Within PBEsol+DMFT, Pt2Co (#139) is found to have a largest lasting moment of a d shell in the paramagnet of 1.314 μB, a largest instantaneous moment of a d shell of 1.797 μB and a mass enhancement of the quasiparticles of 2.475.

FeNiZn4CdAg (#25) (2 + 2 superlattice) was studied in PBEsol+DMFT, where its largest lasting moment of a d shell in the paramagnet equals 1.806 μB, its largest instantaneous moment of a d shell equals 2.196 μB and its mass enhancement of the quasiparticles equals 4.185.

ZrPdPtGe2 (#119) was studied in PBEsol+DMFT, where its largest lasting moment of a d shell in the paramagnet equals 0.020 μB, its largest instantaneous moment of a d shell equals 0.732 μB and its mass enhancement of the quasiparticles equals 1.007.

Within PBEsol+DMFT, TiAlB4 (#191) (1 + 1 superlattice) is found to have a largest lasting moment of a d shell in the paramagnet of 0.157 μB, a largest instantaneous moment of a d shell of 1.565 μB and a mass enhancement of the quasiparticles of 1.141.